DFT results

- amorphous indium gallium zinc oxide with an atomic ratio of In:Ga:Zn = 2:3:1, O atom (of those within 4 Å) whose 1s level changes most at an O vacancy holding one H (charge -1; with two electrons trapped on metals): LAK ΔSCF on r²SCAN geometries (remark: not checked against measurements; a learned potential made the glass; without the cell's charged background, about 0.2 eV higher per unit of positive charge; most sites may ionize in a larger cell; some sites include a lasting rearrangement of the glass; most sites are probably less stable than at charge +1) mean shift in O 1s core-electron binding energy (ΔCEBE) across 6 sites, measured from the oxygen average in the defect-free film -0.26 eV, O 1s core-level binding energy shift relative to the O average in the defect-free film (minimum over 6 sites) -0.71 eV, O 1s core-level binding energy shift relative to the O average in the defect-free film (maximum over 6 sites) 0.46 eV
- antifluorite Ir<sub>2</sub>P, r2SCAN-optimized geometry: r²SCAN + Boltzmann transport with a constant relaxation time (remark: this method missed its lab check on Hall coefficients for a constant mean free path; the lattice has imaginary phonons at 295 K in one or more functionals) ordinary Hall coefficient R<sub>0</sub> in the weak-field limit at 295 K (negative for electron-like carriers) 1.55 ×10⁻¹⁰ m³/C
- Al<sub>2</sub>O<sub>3</sub>, Al PKA, corundum phase, 190 atoms, 0 K, recoil atom 6-fold coordinated by O, initial velocity at ≈3° to [11-20] and 29° to the vector toward a coordinating atom, along a line passing 0.2 Å from the Al atom 4.8 Å in front: r²SCAN molecular dynamics greatest distance of the primary recoil atom from its original site for an initial kinetic energy of 39.1 eV 2.36 Å, greatest distance of the primary recoil atom from its original site for an initial kinetic energy of 42.8 eV 3.03 Å
- GaP, complex formed by a Ga vacancy and Si at the Ga position (V<sub>Ga</sub>–Si<sub>Ga</sub>), ground-state configuration along the migration path: r2SCAN meta-GGA (remark: not checked against measurements) defect relaxation volume in charge state -2 at E<sub>F</sub> = E<sub>VBM</sub> -16.4 Å^3, relaxation volume of the defect with charge -2, electron chemical potential at the CBM -10.3 Å^3
- bare (111)-oriented copper surface, C atom (bonded to H and 2 C, and to Cu of the surface; one of 2 alike) of intact adsorbed MgCp2, surface coverage 1.14 nm⁻²: PBEsol ΔSCF on r²SCAN+rVV10 geometries (remark: not checked against measurements; partly dissociated, with a bond stretched by over 18%; at best metastable, as a reacted form is lower) core-level C 1s binding-energy shift (relative to C bonded to H, 2 C and Mg in gaseous MgCp2, after adding the adsorbate-free surface's work function) -1.33 eV
- bare (0001)-oriented ruthenium surface, Cl atom (bonded to 3 Ru of the surface) of reacted HfCp2Cl2 (split into C10H10ClHf (on Ru) and Cl (on Ru)), surface coverage 0.99 nm⁻²: PBEsol ΔSCF on r²SCAN+rVV10 geometries (remark: not checked against measurements; other products may be lower) core-level Cl 2p3/2 binding-energy shift (relative to Cl bonded to Hf in gaseous HfCp2Cl2, after adding the adsorbate-free surface's work function) -0.02 eV
- gas-phase reaction Hf(CH3)2Cp2 + cyclo[NHSiH2NHSiH2] → Hf(NHSiH2NHSiH2(cyclo[CHCHCHCHCH]))(CH3)2Cp, second reactant: a molecular model of a silazane ring of two Si; surface modeled: silicon nitride: r²SCAN-D4//ωB97X-D3(BJ) (remark: not checked against measurements; another of the model's groups binds in the highest saddle, which may lie too low; a structure keeps a stray imaginary mode; part of the path wasn't followed, so the barrier may be higher) enthalpy of activation at 298 K (singlet pathway, from separated reactants) 78.3 kJ mol⁻¹
- Ga DB backed by three N atoms near the interface of Si<sub>3</sub>N<sub>4</sub> with the polar faces of Al<sub>0.25</sub>Ga<sub>0.75</sub>N, within Al<sub>0.25</sub>Ga<sub>0.75</sub>N at 0.6 Å from interface 1, formed by Si<sub>3</sub>N<sub>4</sub> and the metal-polar (0001) surface of Al<sub>0.25</sub>Ga<sub>0.75</sub>N: HSE06 hybrid DFT (remark: one site in one model; this method missed its lab check) isotropic hyperfine coupling constant A<sub>iso</sub> of the 69Ga nucleus with the most spin density, charge state 0 2463.4 MHz
- gas-phase dissociative ionization e⁻ + SnCl(OMe) → SnCl⁺ + OCH3 + 2 e⁻: PBE0-D3(BJ)//ωB97X-D3(BJ) (remark: not checked against measurements) thermochemical reaction threshold ΔE(0 K) 10.46 eV
- CH<sub>3</sub>NH<sub>2</sub>* → CH<sub>3</sub>NH* + H* on Co/Si-terminated CoSi(100): harmonic transition-state theory on r²SCAN+rVV10//rev-vdW-DF2 (remark: the same calculation in rev-vdW-DF2 missed its lab check on barriers; the slab's lower magnetic state isn't used) log10 k<sub>f</sub>(200 °C) in s⁻¹ 1.6, log10 k<sub>f</sub>(300 °C) in s⁻¹ 3.5, log10 k<sub>f</sub>(400 °C) in s⁻¹ 4.9, log10 of the reverse reaction rate per site in s⁻¹ at unit coverages and 300 °C 3.3, log₁₀ of the surface reaction probability per collision from the gas phase at 300 °C -0.3
- the reaction Al(N(CH3)2)2* → Al(N(CH3)2)* + N(CH3)2* on Al-terminated Al3Ta(110): r²SCAN+rVV10//rev-vdW-DF2 (remark: the same calculation in rev-vdW-DF2 missed its lab check) forward barrier E<sub>a</sub>,fwd, referenced to the adsorbed reactant 1.17 eV
- 1T-HfS<sub>2</sub>, interstitial Mg atom (Mg<sub>i</sub>): HSE06 + a hydrogenic model with r²SCAN's band mass (remark: a lower state may be missing; this method missed its lab check) (+2/+1) thermodynamic transition level above the valence band edge 1.74 eV, (+2/+1) thermodynamic transition level below the conduction band edge 0.10 eV, (+1/0) thermodynamic transition level above the valence band edge 1.81 eV, (+1/0) thermodynamic transition level below the conduction band edge 0.02 eV